* C14 TaCo2 (P63/mmc), -0.5% biaxial strain in the (0001) plane: r²SCAN density of states within about 0.4 eV of the Fermi energy 1.325 states/eV per atom, energy relative to the unstrained structure 1.035 meV atom⁻¹, average in-plane normal stress (+ tensile, − compressive) -2.692 GPa
* TaMo2 (P63/mmc): LDA density of states within about 0.4 eV of the Fermi energy 1.016 states/eV per atom
* Sr3Nb2TiO9 (P-3m1): HSE06 density of states within about 0.4 eV of the Fermi energy 0.189 states/eV per atom
* triclinic TaNb₂MoC₄ (P1̄), P1̄ site ordering: v2-sregTM (remark: doubtful: the cells may differ in a second way, such as a distortion that only some of them made, so their differences needn't come from the stated change) density of states within about 0.4 eV of the Fermi energy 0.304 states/eV per atom
* tetragonal PtMn (P4/mmm): r²SCAN (remark: doubtful: the run may have ended in a false, metastable or unconverged electronic or spin state) density of states within about 0.4 eV of the Fermi energy 0.338 states/eV per atom
* trigonal Ca₃TiAl₂O₉ (P3̄m1): GAM density of states within about 0.4 eV of the Fermi energy 0.493 states/eV per atom
* tetragonal Ta₃As₂ (P4/m): r²SCAN density of states within about 0.4 eV of the Fermi energy 0.470 states/eV per atom
* tetragonal Ca₇Bi₃O₂ (I4/mmm): LDA density of states within about 0.4 eV of the Fermi energy 0.449 states/eV per atom
* triclinic FeRh₂S₄ (P1̄), +1% [001] uniaxial strain: HSE06 (remark: doubtful: the result may owe much to the strain of another method's geometry) density of states within about 0.4 eV of the Fermi energy 0.103 states/eV per atom, highest spin magnetic moment among all atomic sites 1.756 μB
* orthorhombic Zr₂CrMnCo₂ (Cmcm), (100) in-plane biaxial strain of +3%, no out-of-plane cell relaxation: HSE06 (remark: doubtful: it relaxed to a cell whose proportions differ from the given one's by over 8%) density of states within about 0.4 eV of the Fermi energy 0.568 states/eV per atom, degree of spin polarisation around EF -13.80 %, highest spin magnetic moment among all atomic sites 4.019 μB, energy relative to the unstrained structure 11.74 meV atom⁻¹, average in-plane normal stress (+ tensile, − compressive) 4.111 GPa
* Nb2Co8NiAl (P3m1): vdW-DF density of states within about 0.4 eV of the Fermi energy 1.366 states/eV per atom, degree of spin polarisation around EF -10.52 %, highest spin magnetic moment among all atomic sites 1.011 μB
* LaRh6Ge4 (P-6m2): TPSS density of states within about 0.4 eV of the Fermi energy 0.414 states/eV per atom